First-principles data

r2SCAN+rVV10 predicts that a gain peak (mostly the antisymmetric C-H stretch of CH2 bonded to C and O) in the infrared difference spectrum (after less before, reacting groups only, field normal to the surface, 20 cm-1 line width) of the step O-HfCl3* + glycol → O-HfCl2(OCH2CH2OH)* + HCl (earlier: HfCl4 binds at O-H and loses Cl as HCl) on α-cristobalite SiO2(101) with 4.9 single silanols per nm² (1.6 nm² cell) (remark: such values missed their lab check in r2SCAN+rVV10; the product may have lower forms) has a vibrational frequency in the harmonic approximation of 3052 cm^-1.
r2SCAN+rVV10 gives the band of the symmetric Si-N stretch of N bonded to Hf and two Si (one mode per cell) at the reacting site before the step N-H* + N-Hf(NH2)3* → (N)2Hf(NH2)2* + NH3 (earlier: HfCl4 binds at N-H and loses Cl as HCl, then NH3 replaces the grafted group's Cl with NH2, releasing HCl (three times)) on β-Si3N4(0001) (NH2: 6.0 nm⁻², NH: 6.0 nm⁻²) (lateral cell size 1.5 nm²) (remark: such values missed their lab check in r2SCAN+rVV10) a vibrational frequency in the harmonic approximation of 830 cm^-1.
r2SCAN+rVV10 gives the band of the symmetric C-H stretch of CH2 bonded to N and Ru (mixed with the symmetric C-H stretch of CH3 bonded to N; one mode per cell) at the reacting site after the step NMe2* → MeN=CH2* + H* (earlier: NMe2 is adsorbed alone) on clean Ru(0001) surface (lateral cell size 1.0 nm²) (remark: such values missed their lab check in r2SCAN+rVV10; the product may have lower forms) a vibrational frequency in the harmonic approximation of 2936 cm^-1, an anharmonic frequency (Morse estimate) of 2796 cm^-1 and a harmonic freq. (deuterated, H → D) of 2123 cm^-1.
RPBE at r2SCAN's lattice gives the Al–H complex (Al_La–H_i) in hexagonal La2O3 (charge +1, C1 but nearly Cs symmetry, local vibrational mode: the highest of 7, mainly a stretch of O-H) a vibrational frequency in the harmonic approximation of 3373 cm^-1.
GGA-PBEsol predicts that the band of the O-H stretch of hydrogen-bonded OH bonded to two Al (the lower in wavenumber of 2 such; one mode per cell) at the reacting site before the step O-H* + HfCl4 → O-HfCl3* + HCl on a-Al2O3 terminated by OH at an areal density of 7.2 nm⁻² (lateral cell size 1.1 nm²) (remark: such values missed their lab check in r2SCAN+rVV10; one small patch, and a learned potential made the glass; other bonds also changed, which the equation doesn't show) has a vibrational frequency in the harmonic approximation of 3130 cm^-1.
RPBE at r2SCAN's lattice predicts that a vacancy of Hf next to interstitial H in HfO2 (space group Pca21) (charge -1, C1 symmetry, local vibrational mode: the 3rd highest of 3, mainly a stretch of O-O) (remark: its lab check passed, but had no case like this) has a vibrational frequency in the harmonic approximation of 818 cm^-1.
rev-vdW-DF2 predicts that the band of the bend of OH bonded to Ga and In (the 5th highest in wavenumber of 5 such; one mode per cell) at the reacting site after the step O-SiH2(NEt2)* + H2O → O-SiH2(OH)* + HNEt2 (earlier: SiH2(NEt2)2 binds at O-H and loses NEt2 as HNEt2) on a-InGaZnO4 terminated by OH at an areal density of 6.9 nm⁻² (lateral cell size 1.2 nm²) (remark: such values missed their lab check in r2SCAN+rVV10; one small patch, and a learned potential made the glass; the product may have lower forms) has a vibrational frequency in the harmonic approximation of 431 cm^-1.
rev-vdW-DF2 gives the band of the Si-O stretch of O bonded to Hf and Si (mixed with the symmetric Hf-O stretch of O bonded to Hf and Si; the higher in wavenumber of 2 such; one mode per cell) at the reacting site after the step O-H* + O-HfCl3* → (O)2HfCl2* + HCl (earlier: HfCl4 binds at O-H and loses Cl as HCl) on Si(100)-(2×1) with 0.5 ML OH and 0.5 ML H (one of each on every dimer, OH all on one side of the row) (lateral cell size 1.2 nm²) (remark: the product may have lower forms) a vibrational frequency in the harmonic approximation of 907 cm^-1.